Calculated properties

We ran r²SCAN+U on Ca3Fe2Si3O12 (Ia-3d) and found that its largest atomic moment is 4.07 μB, its magnetisation is 0.00 T and its lead of parallel spins over the best other order is -7 meV per magnetic atom.
We ran r²SCAN+rVV10 on rhombohedral Sb7Te(10-17) (No. 166) and found that its work function is 4.35 eV.